r²SCAN run on InN [P63mc], wurtzite structure, in shear on (0001) along [1-100], other stresses relaxed finished: strain normal to the shear plane at 21% shear strain = 0.9 %, strain normal to the shear plane at 24.5% shear strain = 1.0 %, strain normal to the shear plane at 28% shear strain = 1.1 %, strain normal to the shear plane at 31.5% shear strain = 1.1 %, strain normal to the shear plane at 33.5% shear strain = 1.1 %, strain normal to the shear plane at 35% shear strain = 1.1 %
RPBE//rev-vdW-DF2 run on overall MoSi2(s) deposition reaction from Mo(C6H6)2(g), Si2Cl6(g) and 3 H2(g), releasing 2 C6H6(g) and 6 HCl(g) (remark: this method missed its lab check, putting depositions too far uphill) finished: reaction energy (electronic) = 0.78 eV, ΔG_rxn (200 °C, each gas at 1 bar) = -1.39 eV, ΔG_rxn (300 °C, each gas at 1 bar) = -1.84 eV, ΔG_rxn (400 °C, each gas at 1 bar) = -2.28 eV
optB88-vdW on rev-vdW-DF2 geometries run on bare RuO2(110), ordered monolayer of the alcohol C8H18O (R-OH → RO* + H*, R = octyl, H* on a surface anion), 2.55 molecules per nm², 1 per cell (remark: not checked against measurements; r2SCAN+rVV10's magnetism here may be an artefact; noisy by about 0.05 eV) finished: Φ_bare = 5.75 eV
r2SCAN+rVV10 run on initially clean AlN(10-10) after adsorption of 2.2 Cl atoms per nm², reaction 1/2 Cl2(g) → Cl(surface), 0.93 nm² surface cell (remark: not checked against measurements) finished: avg. reaction energy, zero to current coverage = -2.10 eV
r2SCAN+rVV10 run on single Cd atom on free-standing ML 1H-WSe2 with an in-plane Se divacancy, both vacancies in the top face at adjacent sites, landing site when arriving from above finished: q_Bader(Cd) = 0.35 e, Hirshfeld spin moment of Cd = 0.18 Bohr magnetons, total spin magnetic moment = 2 Bohr magnetons, shortest Cd-W distance = 2.82 Å
HSE run on Ga dangling bond with three N back-bonds plus an added H atom near the interface between Si3N4 and the polar faces of GaN, distance from interface 1 0.6 Å, within GaN, (0001) Ga-face in contact with Si3N4 (remark: one site in one model; a lower structure may be missing; not checked against measurements) finished: passivation reaction energy relative to H2 molecules, with the Fermi level at GaN midgap (negative if exothermic) = -0.11 eV
r2SCAN with HSE06 band edges run on MgZn3Se4 [P-43m, No. 215], P substituting for Zn, chemically ordered alloy (remark: a charge may not be stable; the host's gap may be too narrow) finished: transition level ε(+2/+1) measured from the VBM = 0.46 eV, transition level ε(+2/+1) measured down from the CBM = 2.18 eV
HSE06 on r2SCAN geometries run on amorphous Ga-Zn oxide (Ga:Zn = 1:2), Ga atom (bonded to 5 O; 3.10 Å from the defect) at an O vacancy (charge 0; the missing O was bonded to 3 Ga and 1 Zn; nearest metals Ga at 1.6 Å, Ga at 1.7 Å, Ga at 2.1 Å, Zn at 2.4 Å and Ga at 3.1 Å) (remark: such values missed their lab check; a learned potential made the glass; the sign means little, as η is near 1) finished: NQCC C_Q for Ga-71 = -11.6 MHz
HSE run on near-interface V_Al in a pseudomorphic Al0.25Ga0.75N/GaN(0001) heterostructure, interface 1 (Ga-polar (0001) GaN vs Al0.25Ga0.75N), 1.6 Å into Al0.25Ga0.75N, 4 N nearest neighbours (remark: one site in one model) finished: net spin polarization N↑ − N↓ in charge state 0 = 3 Bohr magnetons, closest N–N distance across the vacancy at charge 0 = 3.45 Å, largest atomic Hirshfeld spin population, on N, charge state 0 = 0.63 Bohr magnetons
GGA-PBEsol run on Ta [Im-3m, No. 229], Cu randomly substituted for Ta, c = 12.0/100 per lattice site finished: N(E_F) = 1.0 states/(eV atom)
r²SCAN run on beryllium-doped c-BN (F-43m) (Be on 3.12% of B sites, 2.7×10²¹ Be atoms per cm³), periodic charge-neutral doping, pristine r2SCAN lattice constants, SOC not included (remark: the same calculation in HSE06 missed its lab check) finished: optical m* for p-type carriers = 0.763 mₑ, intraband plasma frequency = 2.19 eV
HSE06 on r2SCAN geometries run on amorphous Ga2O3, Ga atom (neighbours O at 1.78, 1.79 and 1.94 Å; nearest metal Ga at 2.70 Å; 1.83 Å from the defect) with the most spin in its sphere at an O vacancy with one H 2.1 Å away (charge 0; as H on metal; the missing O was bonded to 3 Ga; the metals nearest to the vacant site are Ga at 1.1 Å, Ga at 1.8 Å, Ga at 3.0 Å, Ga at 3.5 Å and Ga at 3.7 Å) (remark: not checked against measurements; a learned potential made the glass; this method's Ga and In couplings were 30 to 70% too small in two measured radicals; the isotropic part lacks core polarization; this form is never the stable one in HSE06) finished: isotropic hyperfine coupling a_iso of gallium-69 = 1015 MHz, ⁶⁹Ga principal HFCC (smallest in magnitude) = 950 MHz, intermediate-magnitude principal component of the gallium-69 hyperfine interaction = 958 MHz, largest-magnitude ⁶⁹Ga A-tensor principal component = 1138 MHz
r2SCAN+rVV10 run on Ga/V co-substituted HfO2 (monoclinic, P21/c) with cation fractions of 9.38% and 9.38%, respectively, stress-free, Hf26Ga3V3O64 SQS supercell, one configuration (remark: not checked against measurements) finished: total energy relative to the ferroelectric orthorhombic phase (Pca21) = -39.6 meV per formula unit
harmonic transition-state theory on r2SCAN+rVV10//rev-vdW-DF2 run on reaction Ru(acac)3* → Ru(CH3C(O)CHC(CH2)O)(acac)2* + H* on Ru(0001) predosed with 13.2 Al per nm², 1.59 nm² cell, acac: acetylacetonate (remark: the same calculation in rev-vdW-DF2 missed its lab check on clean surfaces' barriers; the surface itself rearranges; the search may have missed a lower arrangement of the layer; may be too fast, as any rise to the separated fragments isn't counted) finished: 200 °C forward rate constant, log10(k/s⁻¹) = 7.5, 300 °C forward rate constant, log10(k/s⁻¹) = 8.5, 400 °C forward rate constant, log10(k/s⁻¹) = 9.1, log10 γ at 300 °C, γ = reaction probability per gas-surface collision = 0.0
r2SCAN with a full core hole run on amorphous indium gallium zinc oxide with an atomic ratio of In:Ga:Zn = 2:1:1, mean spectrum of 8 random O atoms, quenched sample no. 8, free of defects, convolved with a 1 eV broadening function, energies calibrated on the observed peak of ZnO (remark: not checked against measurements; a learned potential made the glass) finished: oxygen K-shell absorption cross-section σ at the spectrum's only peak = 1.04 Mb
r²SCAN run on single Ni impurity in hydrogenated a-SiC with 42% H, charge state +2, ground-state site in each structural model, averaged over models (remark: the glass is a bond-switching model) finished: total spin magnetic moment = 0.0 Bohr magnetons